Calculated properties

compound, space group, theory, remark, result
CrSb2O6, "C2/c, monoclinic", r2SCAN+U, -, largest atomic moment 2.42 μB; magnetisation 0.00 T; lead of parallel spins over the best other order -2 meV per magnetic atom
MgVOsIr intermetallic, "P4mm, tetragonal", r²SCAN, the magnetic order is undecided, largest atomic moment 0.42 μB; magnetisation 0.00 T; size of the spin polarisation at Fermi level 0.00 %; lead of parallel spins over the best other order 0.0 meV per magnetic atom
Ti17TaIr18 intermetallic, "P4/mmm, tetragonal", r²SCAN, the magnetic order is undecided, largest atomic moment 0.17 μB; magnetisation 0.00 T; size of the spin polarisation at Fermi level 0.00 %; lead of parallel spins over the best other order -1 meV per magnetic atom
HfGdLa2O5N, "Cmc21, orthorhombic", r²SCAN, -, largest atomic moment 6.84 μB; magnetisation 0.00 T; lead of parallel spins over the best other order -3 meV per magnetic atom